{"compound": "MnTaO4", "space_group": "P-1", "system": "at 600 K", "method": "r2SCAN+U", "κph ∥ a [W/(m·K)]": 4.2, "κ_lat (b axis) [W/(m·K)]": 5.0, "κL,c [W/(m·K)]": 3.3}
{"compound": "bismuth gallium selenide (BiGa2Se4)", "space_group": "P4/nnc, no. 126", "system": "evaluated at temperature T = 300 K", "method": "r2SCAN+rVV10", "lattice heat conductivity [W/(m·K)]": 3.1, "lattice thermal conductivity κl in the absence of isotopic disorder [W/(m·K)]": 3.1, "lattice thermal conductivity at a grain size of 100 nm [W/(m·K)]": 1.8, "phonon thermal diffusivity [mm²/s]": 2.1, "heat capacity at constant volume (Cv) [MJ/(m³ K)]": 1.46, "mode-heat-capacity-weighted average anharmonic linewidth as a percentage of frequency": 1.3}
{"compound": "monazite LaPO4", "system": "evaluated at temperature T = 600 K", "method": "r2SCAN", "κph ∥ a [W/(m·K)]": 2.4, "κ_lat (b axis) [W/(m·K)]": 1.8, "κL,c [W/(m·K)]": 2.1}
{"compound": "Cu2FeSiS4", "space_group": "I-42m, no. 121", "system": "evaluated at temperature T = 600 K", "method": "r2SCAN", "κph ∥ a [W/(m·K)]": 3.4, "κ_lat (b axis) [W/(m·K)]": 3.4, "κL,c [W/(m·K)]": 3.2}
{"compound": "ζ-V2O5", "space_group": "C2/m", "system": "at 300 K", "method": "r2SCAN", "κph ∥ a [W/(m·K)]": 3.0, "κ_lat (b axis) [W/(m·K)]": 7.8, "κL,c [W/(m·K)]": 4.2, "measured": "V2O5 (Pmmn): thermal conductivity 4.4 W/(m K) (298 K)"}
{"compound": "Pd3P2S8", "space_group": "P-3m1, no. 164", "system": "evaluated at temperature T = 600 K", "method": "r2SCAN+rVV10", "κph ∥ a [W/(m·K)]": 1.4, "κ_lat (b axis) [W/(m·K)]": 1.4, "κL,c [W/(m·K)]": 1.1}
{"compound": "intermetallic Hf2ZrNi4Bi4", "space_group": "I-42m, no. 121", "system": "evaluated at temperature T = 300 K", "method": "r2SCAN", "lattice heat conductivity [W/(m·K)]": 7.2, "lattice thermal conductivity κl in the absence of isotopic disorder [W/(m·K)]": 7.2, "lattice thermal conductivity at a grain size of 100 nm [W/(m·K)]": 3.8, "phonon thermal diffusivity [mm²/s]": 3.8, "heat capacity at constant volume (Cv) [MJ/(m³ K)]": 1.87, "mode-heat-capacity-weighted average anharmonic linewidth as a percentage of frequency": 0.68}
{"compound": "YAlTeO6", "space_group": "P-31c, no. 163", "system": "evaluated at temperature T = 300 K", "method": "r2SCAN", "κph ∥ a [W/(m·K)]": 13, "κ_lat (b axis) [W/(m·K)]": 13, "κL,c [W/(m·K)]": 9.9}
{"compound": "Ga5P3Te2S", "space_group": "Pmm2, no. 25", "system": "evaluated at temperature T = 600 K", "method": "r2SCAN", "κph ∥ a [W/(m·K)]": 7.8, "κ_lat (b axis) [W/(m·K)]": 4.9, "κL,c [W/(m·K)]": 4.1}
{"compound": "PdPtTeO6", "space_group": "P-31c, no. 163", "system": "evaluated at temperature T = 300 K", "method": "r2SCAN", "lattice heat conductivity [W/(m·K)]": 16, "lattice thermal conductivity κl in the absence of isotopic disorder [W/(m·K)]": 17, "lattice thermal conductivity at a grain size of 100 nm [W/(m·K)]": 8.5, "phonon thermal diffusivity [mm²/s]": 6.4, "heat capacity at constant volume (Cv) [MJ/(m³ K)]": 2.57, "mode-heat-capacity-weighted average anharmonic linewidth as a percentage of frequency": 0.71}
{"compound": "Ba2Mn2O5", "space_group": "Pbam", "system": "at 300 K", "method": "r2SCAN+U", "lattice heat conductivity [W/(m·K)]": 6.3, "lattice thermal conductivity κl in the absence of isotopic disorder [W/(m·K)]": 6.3, "lattice thermal conductivity at a grain size of 100 nm [W/(m·K)]": 4.1, "phonon thermal diffusivity [mm²/s]": 2.6, "heat capacity at constant volume (Cv) [MJ/(m³ K)]": 2.45, "mode-heat-capacity-weighted average anharmonic linewidth as a percentage of frequency": 1.8}
{"compound": "AgGaSeS", "space_group": "Cc", "system": "at 300 K", "method": "r2SCAN", "κph ∥ a [W/(m·K)]": 0.76, "κ_lat (b axis) [W/(m·K)]": 0.68, "κL,c [W/(m·K)]": 0.80}